Calculated properties

Within r²SCAN+rVV10 with HSE06 band edges, the point defect Co_Mg in tetragonal Mg2CdZnSe4 (space group I-42m) is found to have a donor level (0/+1) above E_v of 0.24 eV, a donor level (0/+1) below E_c of 2.47 eV, an acceptor level (-1/0) above E_v of 2.69 eV and an acceptor level (-1/0) below E_c of 0.03 eV. The (0001) surface plane of trigonal Bi2Mg4O9 (space group P-3c1) (Mg-terminated, with 3 O beneath, from the bulk band edges) was studied in HSE06, where its IP equals 6.84 eV. The point defect Mg_i in rhombohedral CaMg3(CO3)4 (space group R32) was studied in DD-RSH-CAM (remark: further charges may be stable), where its double donor level (+1/+2) above E_v equals 6.57 eV, its double donor level (+1/+2) below E_c equals 3.57 eV, its donor level (0/+1) above E_v equals 7.05 eV and its donor level (0/+1) below E_c equals 3.10 eV. Within r2SCAN, the (210) surface of Pd2In (space group Pnma) (ending in PdIn over Pd) is found to have a displacement of surface indium atoms away from the middle of the slab of 0.06 Å and a displacement of surface palladium atoms away from the middle of the slab of -0.15 Å. The (001) surface plane of tetragonal Sr2IrO4 (space group I4/mmm) (O-terminated, with Sr beneath) was studied in r2SCAN, where its Ir magnetic moment (topmost sites, within atomic spheres) equals 0.41 μ_B. The (110) surface plane of pyrite-type RuSe2 (Se-terminated, with Ru2Se2 beneath, from the bulk band edges) was studied in r2SCAN, where its IP equals 5.40 eV. Within r²SCAN+rVV10, the point defect V_As^{0} in orthorhombic SiAs2 (site 4h at 0.1 0.61 0.5, As-rich) is found to have a ΔE_f of 2.00 eV. Within r2SCAN, the (110) surface plane of monoclinic MgV2O6 (space group C2/c) (terminated by O (out of VO), with V (out of VO) and O beneath, from the bulk band edges) is found to have a CBM depth below vacuum of 5.91 eV.